First-principles data

Q: What does r²SCAN give for the point defect Feᵢ in α-aluminum oxide (charge state +3, 1 unpaired electron)?
A: The Fe–O distance to the 4 nearest O neighbors is 1.89 Å, the spring constant along the Fe–O axis for each of the 4 nearest O atoms is 11.5 eV/Å², the 5th to 6th shortest Fe–O interatomic distance is 1.90 Å, the Fe–O stretching force constant for the 5th to 6th nearest O atoms is 11.6 eV/Å², the Fe–Al distance to the 2 nearest Al neighbors is 2.26 Å and the spring constant along the Fe–Al axis for each of the 2 nearest Al atoms is 10.1 eV/Å².